Compound; Space group; Case; Method; Remark; Result
W2Mo3Se10; Cm; -; rVV10; -; hole mass (harmonic mean over directions) 0.940 m_e
In3GaN4; I-42m; -; BLYP+D3(BJ); -; volume 15 Å³ per atom
magnesium heptaboride; C2/m; Pb_B defect (site 2 of 5), 1/56 substitution; DFT-PBEsol; doubtful: the cell isn't fully relaxed; substitution energy 6.8 eV
Au5In2Sb2; P-3m1; (10-11) surface, 13.7 Å film; DFT-PBEsol; -; density of states within about 0.2 eV of the Fermi level 0.411 states/eV per atom